First-principles data

- K3Ba4AgZr4Nb4O24 in P-43m, no. 215: r2SCAN formation energy from the elements -3.11 eV atom⁻¹
- LaBO3 in Cmcm, no. 63: HSE06 theoretical Eg (direct) 6.14 eV, theoretical band gap with SOC 6.14 eV